Calculated properties

SrInClBr2(010) surface (P21/m, #11), 7.1 Å film; HSE12+SOC; electron affinity: 1.86 eV
TaNb2WCo8 (P3m1, #156), Zr replacing Nb (Zr_Nb) (next to 12 Co, 1 Nb and 3 W), 1 in 6; DFT (PBEsol); substitution energy: -0.16 eV
Mg5CdS6(010) surface (C2/m, #12), 5.5 Å film; r²SCAN+rVV10+SOC; ionization energy: 4.59 eV
Cs3TaO4 (I-42m, #121); DFT (PBEsol) (remark: without LO-TO splitting); top optical phonon: 818 cm-1
YbBr2(010) surface (Pnnm, #58), 10.1 Å film; hybrid DFT (HSE06); surface energy: 0.23 J/m2
Mg4La2PtAg (Amm2, #38); rMGGAC; density of states within about 0.2 eV of the Fermi level: 0.470 states/eV per atom
Ga3Al4N7 (R-3m, #166), Zn replacing Al (Zn_Al) (site 2 of 2), 25% Zn; MS-PBEl (remark: doubtful: the moment doesn't fit the electron count, so bands are partly filled on this k-mesh); net spin moment of the cell: 0.805 μB; largest spin moment on one atom: 0.297 μB
MgZr2Ir3 (P4/mmm, #123); PET-OMat-S (machine-learned potential) (remark: without LO-TO splitting); top optical phonon: 338 cm-1
La2Sn5 (P2/m, #10), Hf replacing La (Hf_La) (12-fold site), 1 in 8; vdW-DF2; density of states within about 0.4 eV of the Fermi level: 0.509 states/eV per atom
AgZn2AlTe4 (I-42m, #121), Ga replacing Al (Ga_Al), 1 in 4; N12; substitution energy: 0.01 eV
CaTa2O6(010) surface (C2/m, #12), 7.6 Å film; hybrid DFT (HSE06); electron affinity: 2.18 eV
NaCN4H3O (Pmma), sheet, 1 layer; rev-vdW-DF2; mean electron mass: 1.16 m_e
Sr2Zn3O5(010) surface (Immm, #71), 8.4 Å film; DFT-LDA; electron affinity: 2.74 eV
CaCu2Zn2 (I4/mmm, #139), neutral Zn vacancy (V_Zn) (5-fold site), 30-atom cell, from the pure elements; vdW-DF-cx (remark: doubtful: it includes the strain energy of another functional's geometry); defect formation energy: 1.12 eV
Zr3As2, (001)-oriented slab, about 10 Å thick, with Hf for the outermost Zr; HSEsol; calculated band gap: 0.00 eV
NiAl4 (I4/mmm, #139); DFT (r2SCAN); energy of formation: -0.26 eV/atom
Cs4AuHCl2 (P2/m), Se substituting for Cl (site 1 of 2), 1 in 8; TASK (remark: doubtful: differences from other cells or methods may come from unequal k-meshes, smearings or other settings); largest spin moment on one atom: 0.527 μB
CuMnSeTe (Cm), neutral Se-on-Te antisite, 32-atom cell, from the pure elements; hybrid DFT (HSE06) (remark: doubtful: it includes the strain energy of another functional's geometry); defect formation energy: -0.55 eV
Co3Cu2 (Cm), Au substituting for Cu (next to 10 Co and 2 Cu), 1 in 12; optB88-vdW (remark: doubtful: it includes the strain energy of another functional's geometry); substitution energy: 0.64 eV
MgIn3Sn2(010) surface (Cmmm, #65), 7.1 Å film; HISS (remark: doubtful: it includes the strain energy of another functional's geometry); surface energy: 0.36 J/m2
YNi3Si3 (I4/mmm); hybrid DFT (HSE06); density of states within about 0.4 eV of the Fermi level: 0.274 states/eV per atom
Sr2BeP2 (Cmc21, #36); DFT (r2SCAN); volume: 24.8 Å³/atom
VTa2NbC4(11-20) surface (R3m, #160), 7.7 Å film; DFT (PBEsol); surface energy: 3.53 J/m2
MgZnS2 (Pnma); r²SCAN+D3(BJ)-ATM (remark: doubtful: it includes the strain energy of another functional's geometry); energy of formation: -1.30 eV/atom